With DFT (r2SCAN), we obtain for C4Hf2NbTi [#12] ((100) in-plane biaxial strain of -0.8%) a unit-cell parameter a of 10.66 angstrom, a b lattice parameter of 3.174 angstrom, a c of 5.494 angstrom, a density ρ of 9.901 g/cm3, a mean nearest-neighbour (NN) spacing of 2.231 angstrom and a shortest Hf nearest-neighbour distance of 2.267 angstrom.
Calculations on Gd10Os3Ru3Zn4 [#146] with PBE+U yield a unit-cell parameter a of 13.70 angstrom and a c of 8.421 angstrom.
Calculations on Cd8S7Se [#156] with PBE+D3 (remark: doubtful: it includes the strain energy of another functional's geometry) yield a formation energy per atom of -0.67 eV/atom.
With hybrid DFT (HSE06), we obtain for HfO4Zr [#119] a calculated bandgap of 5.75 eV.
Calculations on Li2MnSn [#225] with DFT (PBE) yield a density of states within about 0.2 eV of the Fermi energy of 0.506 states/eV per atom, a mean Fermi speed of 5.114 10⁵ m/s, a spin polarization near E_F of -43.38 %, a largest on-site spin moment of 3.892 Bohr magnetons, a Hill shear modulus of 23.04 GPa and a Hill Young's modulus E_H of 57.92 GPa.
With MACE-MPA-0 (machine-learned potential), we obtain for CMo4N5Ta2 [#156] ((0001) in-plane biaxial strain of -2%) a mean atomic volume of 10.2 Å^3/atom.
With DFT (r2SCAN), we obtain for LiRbSe [#216] a calculated bandgap of 2.51 eV.
Calculations on GaS8V4 [#216] (uniaxial strain ε = +2.4% along [001]) with DFT (PBEsol) (remark: doubtful: the average over energy may be far from the value at the Fermi level itself, and can even change the other way) yield a density of states within about 0.4 eV of the Fermi energy of 0.415 states/eV per atom and a spin polarization near E_F of -26.39 %.
Calculations on Al2AsP [#160] (-3% (0001) biaxial strain, out-of-plane dimension fixed) with DFT (LDA) yield a calculated bandgap of 1.00 eV.
Calculations on MoO6W [#123] with PET-OMat-S (machine-learned potential) (remark: without LO-TO splitting) yield a top zone-centre optical mode of 910 cm-1.
With RPBE, we obtain for MgO2Zn [#8] (Cm ordering, 44% unlike pairs) a ΔE relative to the Cm ordered structure (56% unlike pairs) of 2.282 meV per atom.
Calculations on Co5N8 [#216] with DFT (PBEsol) yield a mean atomic volume of 9.5 Å^3/atom.